## trigonal ditantalum carbide [No. 164], Na replacing Ta
PBEsol on r²SCAN geometries results
remark: not checked against measurements
heat of solution of sodium (references: bulk Na and bulk Ta): 4.84 eV

## H2* → 2 H* on Al-terminated Al3Ta(110) at 10.0 C nm⁻² precoverage, supercell area of 1.4 nm²
harmonic transition-state theory on r²SCAN+rVV10//rev-vdW-DF2 results
remark: the same calculation in rev-vdW-DF2 missed its lab check on clean surfaces' barriers; the surface itself rearranges; the layer rearranges into a lower form than its reference; counts from the reactant's rearranged layer; may include a further rebuilding of the surface; the products may have a lower form, or attract; a lower path may have been missed
lg(k_rev/s⁻¹) at 300 °C, site-normalised, unit coverages: 2.1

## amorphous Ga-Zn-O with Ga:Zn = 1:2, O atom (bonded to 1 Ga and 3 Zn; 3.32 Å from the defect) at interstitial H (charge -1; as a hydroxyl; nearest metals Ga at 2.3 Å, Zn at 2.4 Å, Zn at 2.6 Å, Zn at 2.7 Å and Zn at 3.0 Å)
r2SCAN meta-GGA results
remark: not checked against measurements; a learned potential made the glass; metals trap two of the electrons, and in HSE06 such forms are almost never as stable as charge +1; includes a lasting rearrangement of the glass; without the cell's charged background, about 0.2 eV higher per unit of positive charge; with the core hole its sign may differ
O 1s XPS binding energy shift (initial-state approximation) referenced to the mean of all O sites in the defect-free film: -0.05 eV
initial-state contribution to the O 1s binding energy shift, referenced to the same atom with no defect present: 0.18 eV

## hydrogen interstitial close to the amorphous Al2O3/amorphous Si3N4 interface, distance to interface 2 = 2.4 Å, in a-Si3N4, CN(N) = 1 at q = +1, CN(Si) = 1 at q = -1, E_F - E_VBM(a-Si3N4) = 0, μ referenced to H2 molecules
HSE06 hybrid DFT results
remark: one site in one model; its depth differs with its charge; not checked against measurements
formation energy (q = +1): -3.14 eV

## hydroxylated monoclinic ZrO2(-111), with 4.5 bridging OH per nm², surface Zr atom (bonded to 6 O, and to F of the adsorbate; 1.2 Å below the adsorbate-free surface's top heavy atom) beside reacted CF2 (split into CHFO (with OH from the slab, on Zr) and F (on Zr)), coverage 0.75 per nm²
r²SCAN on r²SCAN+rVV10 geometries results
remark: other products may be lower
ground-state partial charge on Zr from Bader analysis: 2.71 e
Bader charge of Zr with the core hole (hole charge included): 2.78 e

## amorphous In-Ga-Zn oxide (In:Ga:Zn = 1:4:1), O atom (bonded to 3 Ga; 3.94 Å from the defect) at interstitial H (charge +1; as a hydroxyl; nearest metals Ga at 2.5 Å, Ga at 2.6 Å, Ga at 2.6 Å, Ga at 3.1 Å and Ga at 3.2 Å)
r2SCAN meta-GGA results
remark: such values missed their lab check; a learned potential made the glass
C_Q(¹⁷O): 4.71 MHz
quadrupolar asymmetry: 0.19

## perovskite CaTiO3 with 1 Ca replaced by Ba and 1 Ti by Zr in a supercell of 8 formula units, single SQS, relaxed to zero stress
HSE06 on r²SCAN+rVV10 geometries results
remark: not checked against measurements; the perovskite cell's tilts and polarity may come from its cation order
ΔE vs. 0.875 CaTiO3 (perovskite) + 0.125 BaZrO3 (perovskite): 130.0 meV per formula unit

## clean α-Al2O3(0001) slab, Si atom (in C6H16NSi; bonded to 2 H and N, and to 2 O of the surface) of the adsorbed product of the step SiH3* → SiH2* + H* (earlier: SiH3(NiPr2) dissociates at its bond to NiPr2), 0.73 nm⁻² coverage
PBEsol ΔSCF on r²SCAN+rVV10 geometries results
remark: not checked against measurements; the product may have lower forms
Si 2p3/2 binding energy shift relative to Si bonded to 3 H and N in gas-phase SiH3(NiPr2): -0.30 eV

## unsupported w-GaN(10-10) film (P6_3mc, 6 cation layers), 2x1 slab supercell without adsorbates
r²SCAN+rVV10 results
remark: not checked against measurements
vertical distance from cation layer 1 to cation layer 2, counted from the surface and averaged over the upper and lower faces: 2.683 angstrom
vertical distance from cation layer 2 to cation layer 3, counted from the surface and averaged over the upper and lower faces: 2.744 angstrom
vertical distance from cation layer 3 to cation layer 4, counted from the surface and averaged over the upper and lower faces: 2.750 angstrom

## V_O with added S near the a-SiO2/a-InGaZnO4 interface, 0.8 Å into the a-InGaZnO4 from interface 1
r2SCAN meta-GGA results
remark: one site in one model; a lower structure may be missing; includes a wider rearrangement of the stack; not checked against measurements
binding energy E_b referenced to an isolated S atom, positive for a bound state, with the defect charge unchanged at +2: 2.39 eV

## Mo substituting for Al at the Σ3 (111)[1-10] symmetric tilt grain boundary in CsCl-type RhAl, one solute atom per 0.61 nm²
RPBE results
remark: not checked against measurements
minimum segregation energy over all sites, relative to a substitutional site in bulk RhAl (negative if bound): -0.28 eV

## reaction AlH(acac)* → Al(acac)* + H* on Al/Cu-terminated η2-CuAl(001) (axes b < c < a), acac: acetylacetonate
rev-vdW-DF2 results
remark: this method puts whole depositions too far uphill
reaction energy with each species adsorbed separately: 0.57 eV

## 4H-SiC [P63mc], Cl on C's site next to a vacancy of Si, in its lowest form at each charge
r2SCAN meta-GGA results
remark: the spin is unsure; its two charges lie on unlike sites or axes; not checked against measurements
donor level (0/+) above E_v: 1.17 eV
∂(ε(+1/0) − E_VBM)/∂P: 0 meV/GPa
pressure coefficient of the depth of the (+1/0) charge transition level below the conduction band edge: 2 meV/GPa

## reaction Co(iPr-amd)2(g) + 4 SiH3Cl(g) → CoSi2(s) + 2 HiPr-amd(g) + 2 SiCl2(g) + 5 H2(g), HiPr-amd: N,N'-diisopropylacetamidine, iPr-amd: N,N'-diisopropylacetamidinate
RPBE//rev-vdW-DF2 results
remark: this method missed its lab check, putting depositions too far uphill
reaction energy (electronic): -0.63 eV
Δ_rG at 200 °C, p_i = 1 bar for every gas: -3.19 eV
Δ_rG at 300 °C, p_i = 1 bar for every gas: -3.70 eV
Δ_rG at 400 °C, p_i = 1 bar for every gas: -4.21 eV

## bare germanium (100) with p(2×2) dimer buckling, one impact of a neutral 15 eV Ar atom, impact along the surface normal, target point offset 0.1 Å from the highest Ge, initial lateral distances 0.10 Å to top Ge and 1.87 Å to subsurface Ge (1.6 Å deep), substrate temperature 0 K, at the time of maximum force on the incident particle
PBEsol on r²SCAN geometries results
remark: not checked against measurements; one trajectory, not a mean
PE vs. resting slab + distant projectile: 8.87 eV

## amorphous In-Ga-Zn oxide (In:Ga:Zn = 1:3:6), O atom (neighbours Ga at 1.82 Å (which has 4 O), Zn at 1.92 Å (4 O), In at 2.15 Å (5 O); 2.73 Å from the defect) at an O vacancy with one H 2.3 Å away (charge -1; as H on metal; the missing O was bonded to 1 Ga and 3 Zn; the metals nearest to the vacant site are Ga at 1.5 Å, Zn at 1.7 Å, Zn at 1.7 Å, Zn at 2.6 Å and In at 3.4 Å)
HSE06 on r²SCAN geometries results
remark: such values missed their lab check; a learned potential made the glass; metals trap two of the electrons, and in HSE06 such forms are almost never as stable as charge +1
C_Q(¹⁷O): 4.62 MHz
quadrupolar asymmetry: 0.22